First-principles data

With transition-state theory on r²SCAN+rVV10, we obtain for the reaction Ru(chd)(CO)2* + H2 → RuH(CO)2(chd·H)* on amorphous SiO2 with 4.1 OH per nm², carrying the product of Ru(chd)(CO)3 → Ru(chd)(CO)2* + CO (1.45 nm² supercell, gas pressure 10 Pa) (remark: not checked against measurements; one patch of a glass that a learned potential made; the precursor's own reaction is doubtful; the product can fall back, so it assumes a further step that takes 1 s; the slab has a lower form; with estimated vibrations) a log10(net TOF / s⁻¹) at 150 °C, without competing reactions of -14.0, a log10(net TOF / s⁻¹) at 250 °C, without competing reactions of -11.2, a log10(net TOF / s⁻¹) at 350 °C, without competing reactions of -11.1 and a log10(net TOF / s⁻¹) at 450 °C, without competing reactions of -11.2.